With r2SCAN, we obtain for Sc₄C₃ in I4̄3d an electronic contribution to the dielectric constant from r2SCAN of 16.19.

Calculations on the Fe₈C(001) surface in I4/mmm with r2SCAN yield a surface energy per unit area of 2.43 J m-2.

Calculations on the SnVO₄(100) surface in I4₁md with r2SCAN yield an ionization potential of 5.38 eV.

Calculations on thorium(IV) tungstate (ThW₂O₈) in C2/c with r2SCAN yield a κ_ph,a (300 K, r2SCAN BTE) of 1.05 W m⁻¹ K⁻¹, a κ_ph(300 K) parallel to b from the Peierls–Boltzmann equation at the r²SCAN level of 0.83 W m⁻¹ K⁻¹, a r2SCAN BTE lattice thermal conductivity along c at 300 K of 1.02 W m⁻¹ K⁻¹, a κ-weighted median phonon MFP (r2SCAN, BTE, 300 K) of 2.0 nm, a Tr(κ_L)/3 of the isotopically pure material at 300 K (BTE, r2SCAN functional) of 1.01 W m⁻¹ K⁻¹ and a fractional four-phonon contribution to the inverse lifetime of heat-carrying phonons at 300 K from Boltzmann transport theory at the r2SCAN level of 41.4 %.

Calculations on Ag2CuSbS4 in I-4 (temperature: 300) with HSE06 yield a HSE06 BTE lattice thermal conductivity κ_L in the best-conducting direction at 300 K of 0.89 W m⁻¹ K⁻¹, a directionally averaged lattice thermal conductivity κ_L of the isotopically pure crystal at 300 K from the HSE06 phonon BTE of 0.87 W m⁻¹ K⁻¹, a 4-phonon scattering normalised by total scattering for heat-transporting modes at 300 K (phonon Boltzmann equation, HSE06 hybrid DFT) of 30.0 %, a HSE06 BTE mean free path Λ_50 at 50% thermal conductivity accumulation at 300 K of 24.1 nm, an a-axis lattice thermal conductivity at 300 K (BTE, HSE06) of 0.89 W m⁻¹ K⁻¹ and a bb component of the lattice thermal conductivity tensor at 300 K (BTE with HSE06 force constants) of 0.89 W m⁻¹ K⁻¹.

Calculations on stannic sulfide (SnS₂) in P4₂/nmc with a model fitted to full electron-phonon transport (PBEsol, on bands fitted to HSE06's) yield a p-type PF_max (averaged over directions, model fitted to full electron-phonon matrix elements) of 8.0 μW/(cm K²).

Calculations on silicon(IV) oxide (SiO₂) in I4̄2d with r2SCAN+rVV10 yield a calculated band gap of 6.59 eV. In experiments on SiO2 (amorphous, fused silica), the band gap is 8.9 eV.

With r2SCAN+rVV10, we obtain for Te₂SeO₇ in Pmn2₁ a mass density of 4.92 g/cm³, a formation energy ΔE_cp relative to the most competing phases of 44 meV per atom and an atomization energy per atom of 3.68 eV/atom. In experiments on it, the density is 4.82 g/cm³ (directly measured density, not X-ray).